First-principles data

formula  space group  case  functional  remark  result
short-circuited TiN(111)/Pca2_1-ZrO₂(001)/TiN(111) heterostructure with each electrode terminated by its Ti plane  -  8 cation planes thick, rock-salt TiN strained to fit the film, abrupt single-domain model, polarization counted from cubic fluorite, with 1/2 O removed and 1/2 F added for each outermost cation at its top interface, at the bottom electrode  LDA on r²SCAN+rVV10 geometries  the same calculation in r2SCAN+rVV10 missed its lab check; a band edge is near the Fermi level in r2SCAN+rVV10, so carriers may spill into the film; electrons in the film probably pin an interface's barrier; includes any change in the interface's bonding  ΔΦ_B for electrons (P away from electrode − P toward electrode) 0.46 eV
hydroxylated (-111) surface of monoclinic HfO₂ with 2.3 terminal and 2.3 bridging OH groups per nm²  -  O atom (bonded to C, and to Hf of the surface) of intact adsorbed HCHO, adsorbed at a surface density of 0.76 × 10¹⁴ per cm²  r²SCAN ΔSCF on r²SCAN+rVV10 geometries  not checked against measurements; a bond of the surface opens  O 1s XPS chemical shift referenced to the O atom bonded to C in the free HCHO molecule -3.63 eV; initial-state contribution to the oxygen 1s chemical shift from oxygen bonded to carbon in HCHO vapour -1.11 eV; final-state effect on the O 1s core-electron binding energy shift from O bonded to C in gaseous HCHO -2.52 eV
amorphous In-Ga-Zn oxide (In:Ga:Zn = 1:4:1)  -  O atom (bonded to 2 Ga and 2 Zn; 2.56 Å from the defect) at interstitial H (charge -1; as a hydroxyl; nearest metals Ga at 2.3 Å, Ga at 2.4 Å, Ga at 2.6 Å, Ga at 2.7 Å and Ga at 2.8 Å)  r²SCAN  not checked against measurements; a learned potential made the glass; metals trap two of the electrons, and in HSE06 such forms are almost never as stable as charge +1; includes a lasting rearrangement of the glass; without the cell's charged background, about 0.2 eV higher per unit of positive charge; with the core hole its sign may differ  ΔE_B(O 1s, initial state) with respect to the pristine-film O average 0.22 eV; O 1s binding energy shift without final-state effects, relative to the same atom in the absence of the defect -0.13 eV
a-Ga-Zn-O (cation ratio Ga:Zn = 1:5)  -  Zn atom (bonded to 5 O at 1.94 to 2.35 Å), defect-free, melt-quenched sample 4  r²SCAN  such values missed their lab check; a learned potential made the glass  electric quadrupole interaction constant C_Q(⁶⁷Zn) 18.1 MHz; EFG tensor asymmetry 0.73
hydroxylated anatase TiO₂(001) (4.7 terminal OH nm⁻²)  -  reaction O-H* + Zr(NMe2)4 → O-Zr(NMe2)3* + HNMe2 (first ligand exchange), in-plane supercell area 1.28 nm²  r²SCAN+rVV10  not checked against measurements  reaction energy at the most stable site found, from separated reactants to separated products -2.17 eV
otherwise clean InN(11-20)  -  reaction H2O(g) + H* → OH* + H2(g) (exchange with a surface group; the molecule's H atom bonds to the surface group's H atom, and the rest of the molecule stays on the surface) at a surface In atom, 1.40 nm² cell  RPBE//r²SCAN+rVV10  not checked against measurements; a higher saddle may lie on the way; the barrier may be largely the molecule's release from another site; the saddle covers only part of the step  energy barrier measured from the adsorbed state 1.31 eV; E_TS − E(separated reactants) 0.40 eV; energy barrier of the reverse surface reaction, from adsorbed products 0.01 eV; E_a,overall incl. desorption (largest energy increase from any state to a later one) 1.31 eV
diffusion of the pair of substitutional As and a vacancy on Si sites along the (131) twin boundary in C54 TiSi2  -  with a the shortest axis and c the longest  PBEsol  not checked against measurements  energy barrier to migration along [10-1] 1.63 eV; activation energy for in-plane migration normal to [10-1] 1.68 eV; lowest-direction migration energy relative to bulk 0.85 eV; migration barrier in the easiest direction minus the bulk's, plus the segregation energy -0.39 eV
MgF₂ bulk phase  P42/mnm  etch reaction MgF2(s) + 2 Hacnac(g) → Mg(acnac)2(g) + 2 HF(g) (acnac = 4-iminopent-2-en-2-olate)  rev-vdW-DF2//r²SCAN+rVV10  only r2SCAN+rVV10 has a lab check's verdict  overall reaction energy per atom removed 3.07 eV
diamond-cubic Ge  Fd-3m  Pt on Ge's site, at the measured lattice, charge -1, spin 1/2, about Cs symmetry  PBEsol on HSE06 geometries  not a gapped ground state in this method; sensitive to the k-mesh  total spin population on the Ge atoms 0.90 electrons; total spin population on the Pt atoms 0.10 electrons
borophosphosilicate glass with a 3:2:14 molar ratio of boron to phosphorus to silicon (model composition Si₂₈B₆P₄O₇₅)  -  reaction P-O + CH3OH → P-OCH3 + H-O of one molecule with one P-O bond, single representative site, bond length 1.57 Å, bond angle 123° at the leaving O, nearest neighbors 4 O for the attacked P and 1 P and 1 Si for the leaving O  r²SCAN+rVV10  the glass is a bond-switching model  ZPE correction to the energy of the reactant complex (relative to the isolated molecule and pristine glass) 0.08 eV; ΔE_ZPE at the TS (vs. free gas + empty glass) -0.01 eV; ΔE_ZPE for the reaction (starting from the free gas and the empty glass) 0.08 eV
the reaction CuCl* → Cu* + Cl* on Al-terminated θ-CuAl2(001) precovered with 6.2 C2H5 per nm²  -  1.46 nm² cell  RPBE//rev-vdW-DF2  this method puts whole depositions too far uphill; the surface itself rearranges; the layer rearranges into a lower form than its reference; an adsorbed atom has sunk below the surface; the layer has a lower arrangement that the search missed  reaction energy at infinite separation of the adsorbed species -0.47 eV
single S atom inserted into amorphous Ta₂N  -  mean over sampled cells, zero-point vibrations neglected  PBEsol on rescaled r²SCAN geometries  not checked against measurements; a most stable site has a host atom moved to another place, and a lower one may have been missed; a learned potential made the glass  solution energy per atom at the most stable site relative to triplet S₂ gas -3.07 eV
hexagonal IrAl₃  P6₃/mmc  isolated [2-1-10] wire in vacuum, 0.95 nm in diameter,, 20-atom Al₁₅Ir₅ repeat unit  PBEsol + non-self-consistent spin-orbit coupling on rescaled r²SCAN geometries  -  Fermi-level DOS per atom 0.405 states/(eV atom)
Si(100)-(2×1), with one F on each dimer atom  -  C atom (in C2H8NSi; bonded to 3 H and N; one of 2 alike) of reacted SiH3(NMe2) (split into C2H8FNSi (with F from the slab, with no bond to the surface) and H (on Si)), coverage 0.85 per nm²  HSE06 ΔSCF on r²SCAN+rVV10 geometries  not checked against measurements; other products may be lower  core-level C 1s binding-energy shift (relative to C bonded to 3 H and N in gaseous SiH3(NMe2)) -0.11 eV
the gas-phase ligand exchange SiH2(CH3)(N(CH3)2) + AlH3 → SiH3N(CH3)2 + AlH2(CH3)  -  -  CCSD(T)//ωB97X-D3(BJ)  not checked against measurements  ΔH_r(T = 298 K) 2.6 kJ/mol
EtOH adsorbed on zinc-blende ZnS(110), with one H2S for each top Zn, a third of them split into SH and H  -  intact molecule, surface coverage 0.82 nm^-2  r²SCAN+rVV10  not checked against measurements  E_slab+ads − E_slab − E_ads,free -0.58 eV
Si2N2O  Cmc21  Al on Si's site next to Al on Si's site, charge 0, C1 symmetry  HSE06 at r²SCAN's lattice  -  bond length r(Al–O) in the defect centre 1.678 Å
beta-trisilicon tetranitride  P6₃/m  Hᵢ-V_Si complex, spin-polarized, total moment 0 μB at charge state -1 and 1 μB at charge state -2, not the lowest-energy structure but a metastable one at charge state -2  DD-r²SCAN  one charge is never the lowest (negative U)  (-/2-) thermodynamic transition level above the valence band edge 2.85 eV; (-/2-) thermodynamic transition level below the conduction band edge 4.10 eV
amorphous oxide with a metal composition of In:Ga:Zn = 10:1:1  -  In atom (bonded to 4 O; to 5 O without the defect; 2.34 Å from the defect) at an O vacancy (charge +2; the missing O was bonded to 3 In and 1 Ga; nearest metals Ga at 2.2 Å, In at 2.3 Å, In at 2.8 Å and Ga at 3.9 Å)  r²SCAN  not checked against measurements; a learned potential made the glass; includes a lasting rearrangement of the glass; without the cell's charged background, about 0.2 eV higher per unit of positive charge; with the core hole its sign may differ  ΔE_B(In 1s, initial state) with respect to the pristine-film In average 0.09 eV; In 1s binding energy shift without final-state effects, relative to the same atom in the absence of the defect 0.27 eV
F-substituted m-WO₃(001), initially bare, with 0.9 O per nm² removed and 2 F added for each  -  reaction O(surface) + F2(g) → 2 F(surface) + 1/2 O2(g), 1.08 nm² slab cell  r²SCAN+rVV10  not checked against measurements  mean ΔE_rxn from zero up to this coverage -4.10 eV
the gas-phase abstraction Ta(CH3O)5 + NH2 → Ta(CH3O)4(HCHO) + NH3  -  -  ωB97X-D3(BJ)  -  ΔS of reaction at 1 bar and 298 K 5.3 J/(mol K); vibrational zero-point term in Δ_rH 1.8 kJ/mol
vapor-phase GeH₂ insertion into a bond of WF₆ producing W(GeH₂F)F₅  -  -  ωB97M-V//ωB97X-D3(BJ)  this method missed its lab check on transition metals' reaction enthalpies  ΔH_r(T = 298 K) -61.9 kJ/mol; reaction Gibbs energy Δ_rG at 100 °C and 1 bar -13.0 kJ/mol; reaction Gibbs energy Δ_rG at 200 °C and 1 bar 1.0 kJ/mol; reaction Gibbs energy Δ_rG at 300 °C and 1 bar 14.9 kJ/mol; reaction Gibbs energy Δ_rG at 400 °C and 1 bar 28.8 kJ/mol
(100) face of TiN with no adsorbed species  -  one impact of a neutral 15 eV Ar atom, incidence angle 0°, b = 1.08 Å from the topmost N and b = 1.12 Å from Ti 0.2 Å below the top, T_slab = 0 K, depth below the uppermost host atom, negative above  r²SCAN molecular dynamics  one trajectory, not a mean  E_kin,proj(t = 1.3 fs) 15.03 eV; E_kin,proj(t = 8.9 fs) 14.94 eV; E_kin,proj(t = 16.6 fs) 14.72 eV; E_kin,proj(t = 24.4 fs) 13.25 eV; E_kin,proj(t = 33.3 fs) 6.79 eV; E_kin,proj(t = 38 fs) 2.57 eV
cubic elemental rhodium (Rh)  Fm-3m  solute Sb atoms  optB86b-vdW on r²SCAN geometries  the same calculation in r2SCAN missed its lab check on differences between solutes  equilibrium vacancy-mechanism diffusion activation energy Q, measured from its lowest-energy site 3.53 eV